First-principles data

hydroxylated α-cristobalite SiO2(101) with 4.9 single silanols per nm², reaction O-SiMe2(NMe2)* + O3 → O-SiMe(NMe2)(OOOMe)* (oxidant's insertion; following O-H* + SiMe2(NMe2)2 → O-SiMe2(NMe2)* + HNMe2; the grafted Si is bonded to one O of the surface), 1.63 nm² cell
functional: RPBE//r2SCAN+rVV10
remark: not checked against measurements
adsorption energy before reaction (negative if bound): 0.26 eV
reaction energy (from the separated reactants to the product): -1.98 eV

H-terminated Ge(111) (one H per surface Ge atom), etch step (*Ge)SiI3 + HF(g) → *GeH + SiI3F(g) (HF breaking the last Si-Ge back bond), 1.25 nm² cell
functional: r2SCAN+rVV10
remark: not checked against measurements
adsorption energy before reaction (negative if bound): -0.25 eV
reaction energy (from the separated reactants to the separated products): -0.67 eV
reaction energy (from the separated reactants to the adsorbed products, before desorption): -0.99 eV
desorption energy of the gaseous product: 0.32 eV